formula  system  theory  remark  result
bare TiN(100)  reaction GaCl3 → GaCl2* + Cl*, 1.16 nm² cell, gas at 10 Pa  transition-state theory on r²SCAN+rVV10  this method missed its lab check on sticking probabilities; a higher saddle may lie on the way; other bonds change too; the adsorbed molecule has a nearly broken bond; the product can fall back, so it assumes a further step that takes 1 s; the saddle may be that of another motion  log10 of the net turnover frequency in s⁻¹ at 150 °C, neglecting competing reactions 1.0; log10 of the net turnover frequency in s⁻¹ at 250 °C, neglecting competing reactions 0.8; log10 of the net turnover frequency in s⁻¹ at 350 °C, neglecting competing reactions 0.6; log10 of the net turnover frequency in s⁻¹ at 450 °C, neglecting competing reactions 0.5
SiOCH model surface of methylated a-SiO2 (2.8 Si-CH3/nm², 1.4 OH/nm²)  reaction [C3H8Si]H* + RuO4 → [C3H8Si]ORuO2(OH)* at a full inhibitor layer of (dimethylamino)trimethylsilane (bound by SiMe3(NMe2) + H* → SiC3H9* + C2H7N; 0.7 per nm²), 1.45 nm² supercell, gas pressure 10 Pa  transition-state theory on r²SCAN+rVV10  not checked against measurements; an unconfirmed saddle; one patch of a glass that a learned potential made; the product can fall back, so it assumes a further step that takes 1 s; the slab may have a lower form; with estimated vibrations  log10 of the net turnover frequency in s⁻¹ at 150 °C, neglecting competing reactions -8.3; log10 of the net turnover frequency in s⁻¹ at 250 °C, neglecting competing reactions -6.7; log10 of the net turnover frequency in s⁻¹ at 350 °C, neglecting competing reactions -6.7